First-principles data

HSE06 predicts that Na2CuBi in Cmcm, #63 has a formation energy of -0.30 eV per atom. r²SCAN predicts that WRu3N4 in Cmm2, #35 has a formation energy of 0.30 eV per atom. MACE-MPA-0 (machine-learned potential) predicts that FePdNi4 in F-43m has a formation energy of 0.03 eV per atom. HSE06+D3(BJ) predicts that MgTl2Te4 in R-3m, #166 has a formation energy of -0.33 eV per atom. SOGGA predicts that Ni4ZnSb in C2/m, #12 has a formation energy of -0.15 eV per atom. r2SCAN-L gives TaMoN in P4/nmm, #129 a formation energy of -0.84 eV per atom. MS2 predicts that SrNbNO2 in Ima2, #46 (remark: doubtful: it includes the strain energy of another functional's geometry) has a formation energy of -2.32 eV per atom. r2SCAN+D3(BJ)-ATM predicts that LaScNb2O8 in I-4, #82 has a formation energy of -3.35 eV per atom.